DFT (r2SCAN) run on marcasite-type ruthenium diarsenide [Pnnm], (100) slab, thickness t = 5.5 Å (remark: doubtful: it includes the strain energy of another functional's geometry) finished: surface formation energy = 2.14 J/m2
DFT (PBEsol) run on CuInF₄ [C2/m], (100) slab, thickness t = 3.4 Å finished: surface formation energy = 0.84 J/m2
DFT (PBEsol) run on beta-silicon nitride, (0001) slab, thickness t = 7.3 Å finished: surface formation energy = 2.91 J/m2 [lab value: Si3N4 (phase not stated): mean surface energy 1.8 J/m² (clean powder)]
MACE-MPA-0 (machine-learned potential) run on Sc₂InN₃ [P3̄m1], (101̄0) slab, thickness t = 8.4 Å finished: surface formation energy = 2.28 J/m2
DFT (r2SCAN) run on rutile GeO2 [P42/mnm], (001) surface, 11.6 Å film (remark: doubtful: it includes the strain energy of another functional's geometry) finished: surface formation energy = 2.38 J/m2
WC run on InC [P6₃/mmc], (0001) slab, thickness t = 10.0 Å finished: surface formation energy = 0.52 J/m2
optB88-vdW run on L12 TiPt₃ [Pm3̄m], (111) slab, thickness t = 9.0 Å (remark: doubtful: it includes the strain energy of another functional's geometry) finished: surface formation energy = 2.00 J/m2
PBEsol+D3 run on magnesium orthostannate [Pbam], (100) slab, thickness t = 5.2 Å (remark: doubtful: it includes the strain energy of another functional's geometry) finished: surface formation energy = 1.90 J/m2
DFT (PBEsol) run on Ga₂Al₃Sb₅ [C2], (100) slab, thickness t = 19.4 Å finished: surface formation energy = 0.83 J/m2
DFT (PBE) run on Ni₂GeSi [P2₁], (001) slab, thickness t = 13.7 Å (remark: doubtful: it includes the strain energy of another functional's geometry) finished: surface formation energy = 0.53 J/m2
DFT (LDA) run on rhombohedral bismuth [R3̄m], (112̄0) slab, thickness t = 6.9 Å (remark: doubtful: it includes the strain energy of another functional's geometry) finished: surface formation energy = 0.52 J/m2 [lab value: Bi (phase not stated): mean surface energy 0.5 J/m² (513 K)]
PBE+D3 run on InAlN2 [Pna21], (010) surface, 13.3 Å film (remark: doubtful: it includes the strain energy of another functional's geometry) finished: surface formation energy = 2.00 J/m2
rigid-ion Morse (force field) run on brookite titanium dioxide [Pbca], (010) slab, thickness t = 13.9 Å finished: surface formation energy = 2.01 J/m2 [lab value: TiO2 (brookite, Pbca): mean surface energy 1 J/m² (calorimetry)]
DFT (PBEsol) run on face-centered cubic silver, (001) slab, thickness t = 18.2 Å finished: surface formation energy = 1.07 J/m2 [lab value: Ag (Fm-3m): mean surface energy 1.12 J/m² (solid at melting point)]
DFT (PBE) run on NbMo₂ [Fmmm], (100) slab, thickness t = 4.8 Å finished: surface formation energy = 3.05 J/m2
PET-OMAD-S (machine-learned potential) run on Re₂B [I4/mcm], (101) slab, thickness t = 5.2 Å finished: surface formation energy = 3.36 J/m2
DFT (PBE) run on stannous fluoride [P4₁2₁2], (001) slab, thickness t = 6.4 Å finished: surface formation energy = 0.32 J/m2
DFT (PBEsol) run on germanium monosulfide [R3m], (112̄0) slab, thickness t = 15.0 Å (remark: doubtful: the cells may differ in a second way, such as a distortion that only some of them made, so their differences needn't come from the stated change) finished: surface formation energy = 0.33 J/m2
DFT (PBE) run on disilicon dinitride oxide [Cmc2₁], (010) slab, thickness t = 11.0 Å (remark: doubtful: it includes the strain energy of another functional's geometry) finished: surface formation energy = 2.03 J/m2
PET-MAD-S 1.6 (machine-learned potential) run on KSnAs [P63mc], (10-10) surface, 3.6 Å film finished: surface formation energy = 0.47 J/m2
DFT (r2SCAN) run on Sn₂ZnO₃ [C2/m], (100) slab, thickness t = 8.9 Å finished: surface formation energy = 0.46 J/m2
DFT (LDA) run on rock-salt HfN [Fm-3m], (001) surface, 13.5 Å film (remark: doubtful: it includes the strain energy of another functional's geometry) finished: surface formation energy = 1.92 J/m2
DFT (PBE) run on aluminum vanadate [I4̄m2], (100) slab, thickness t = 7.4 Å finished: surface formation energy = 0.09 J/m2
DFT (PBE) run on CsCl-type VMn, (110) slab, thickness t = 8.0 Å (remark: doubtful: it includes the strain energy of another functional's geometry) finished: surface formation energy = 3.27 J/m2
SevenNet-0 (machine-learned potential) run on θ-Al2O3 [C2/m], (100) surface, 11.6 Å film finished: surface formation energy = 0.59 J/m2 [lab value: Al2O3 (phase not stated): mean surface energy 0.905 J/m² (face)]
DFT (LDA) run on RbAgHfTe3 [P21/m], (010) surface, 6.3 Å film (remark: doubtful: it includes the strain energy of another functional's geometry) finished: surface formation energy = 0.60 J/m2
DFT (r2SCAN) run on SrZrAg₂Ga₂ [Imm2], (100) slab, thickness t = 8.6 Å (remark: doubtful: it includes the strain energy of another functional's geometry) finished: surface formation energy = 1.25 J/m2
DFT (LDA) run on WPb2 [P6222], (0001) surface, 10.2 Å film (remark: doubtful: it includes the strain energy of another functional's geometry) finished: surface formation energy = 0.83 J/m2
DFT (PBE) run on cooperite (platinum(II) sulfide), (101) slab, thickness t = 6.0 Å (remark: doubtful: it includes the strain energy of another functional's geometry) finished: surface formation energy = 0.80 J/m2
DFT (PBE) run on MoPt2-type VPt₂, (010) slab, thickness t = 9.5 Å finished: surface formation energy = 2.65 J/m2
MACE-MPA-0 (machine-learned potential) run on YSc₂AlN₄ [R3m], (112̄0) slab, thickness t = 4.8 Å finished: surface formation energy = 2.07 J/m2
PET-MAD-S 1.6 (machine-learned potential) run on RuIr5 [C2/m], (100) surface, 8.8 Å film finished: surface formation energy = 2.51 J/m2